Calculated properties

Sn3S2Te4 (P3m1) | HSE06+D3(BJ) (remark: doubtful: it includes the strain energy of another functional's geometry) | formation enthalpy -0.2 eV atom⁻¹
NbSe2Cl2, sheet, +1% uniaxial strain in its plane, at right angles to a shortest lattice vector | HLE17 | electron effective mass 1.42 m₀
HgSe (P63/mmc) | PBEsol | formation enthalpy -0.1 eV atom⁻¹; vs lab value: HgSe (α, F-43m): formation enthalpy -57.011 kJ/mol, or -0.29544 eV/atom (298 K)
C10H8ClNO2S (P-1) | r2SCAN+D3(BJ) | calculated E_g 4.1 eV
AgCu8 (P-31m) | PET-OMat-S (machine-learned potential) | cell volume per atom 13 Å^3/atom
TiMnCrO6 (P312), +3.6% shear strain between [0001] and [1-100] | TASK (remark: not the ground state) | net spin moment 0.6 Bohr magnetons per atom
Mn2CoInN (P4/mmm), +2% biaxial strain in the (001) plane | r²SCAN | calculated E_g 0.0 eV
In2Al5GaTe4S4 (Cm), +2.4% biaxial strain in the (100) plane | HSE06+D3 | cell volume per atom 28 Å^3/atom
CH8N4O4Te (P-1), -2% biaxial strain in the (100) plane | r2SCAN+D3(BJ) | longest N–neighbour distance in the first coordination sphere 1.075 Å | relative change in the (100) interplanar spacing 3.687 %
Ti2V2C3 (R-3m) | r²SCAN | calculated E_g 0.0 eV
SrCuBi (P-6m2) | r²SCAN | formation enthalpy -0.6 eV atom⁻¹
In3Al3As4P2 (Cm), at 1.5 GPa | r²SCAN | cell parameter a 15.16 Å | unit cell dimension b 4.075 Å | c-axis lattice parameter 9.742 Å | calculated density 4.515 g/cm3 | average nearest-neighbour interatomic distance 2.444 Å | shortest bond length from In to its first coordination sphere 2.521 Å